| Formula | Space group | Theory | Mixing energy relative to HgTe and CdTe in the F-43m structure [meV per atom] |
|---|---|---|---|
| CdHgTe2 | P-4m2 | DFT-PBEsol | 4.624 |